Q: What does r2SCAN+rVV10 with HSE06 band edges give for a vacancy on the Sb sublattice (VSb) in diantimony trisulfide in C2/m (site 4i at 0.25 0 0.68, in the growth that favours it most) (remark: further charges may be stable)?
A: The formation energy with Fermi level in mid gap is 0.71 eV.

Task: estimate the r2SCAN+rVV10 result for the C₆H₈Cl₂O₄Pb₂ (001) surface in P2₁/c (top layer Cl (out of HOCl), then PbH (out of PbHCO), a half layer of H, HCl (out of HOCl), O (out of HOCl), a half layer of H, CO (out of PbHCO), C, C, C, C, PbHCO, 2 H, HOCl, HO (out of HOCl) and 2 H, from the bulk band edges).
Answer: ionization energy 7.41 eV